La3PdAl3Si2 (P-62m, No. 189) was studied in LAK, where its density of electronic states g(E) within roughly 0.2 eV on either side of the Fermi level equals 0.489 states/eV per atom.
Within PBEsol, BaSrF2Br2 (P4mm, No. 99) (remark: without LO-TO splitting) is found to have a highest Γ-point phonon frequency of 274 cm-1.
BeCd2ZnTe4 (R3m, No. 160) (+3% biaxial strain in the (0001) plane) was studied in PBEsol (remark: without LO-TO splitting), where its highest Γ-point phonon frequency equals 461 cm-1.
Within PBEsol+D3(BJ), ZnCd5S4Te2 (P1, No. 1) (remark: doubtful: it includes the strain energy of another functional's geometry) is found to have a formation energy of -0.51 eV atom⁻¹.
BaSrZnAs2 (Cmc2_1, No. 36) was studied in PET-OMat-S (machine-learned potential), where its bulk modulus equals 38 GPa.
Within PBEsol, ordered Na0.5Rb0.5O (Imm2, No. 44) is found to have a volume per atom of 18.8 Å3/atom.
Cd2OSe (I-42d) was studied in PBEsol (remark: without LO-TO splitting), where its highest Γ-point phonon frequency equals 420 cm-1.
Within PBEsol, Hf2ZrGa3Al6 (Fmmm) (at 4 GPa) (remark: without LO-TO splitting) is found to have a highest Γ-point phonon frequency of 357 cm-1.
YNaOS (R-3m) (on the lattice of YAgOS) was studied in PBEsol, where its calculated Eg (direct) equals 3.077 eV.
Within HSE06, Sn3Si7 (I-4m2) is found to have a volume per atom of 23.9 Å3/atom.
calcium trisulfide (Aea2, No. 41) was studied in r²SCAN+D3(BJ), where its calculated band gap equals 1.12 eV.
magnesium tantalate (C2/m, No. 12) was studied in PBEsol, where its VRH shear modulus G equals 48.28 GPa, its isotropic Young's modulus in the Voigt–Reuss–Hill (VRH) scheme equals 127.4 GPa, its Poisson's ratio νH in the Hill approximation equals 0.319, its aggregate compressional wave velocity VP equals 5.016 km s⁻¹, its polycrystalline transverse sound velocity equals 2.587 km s⁻¹ and its Debye temperature from elastic constants equals 373.3 K.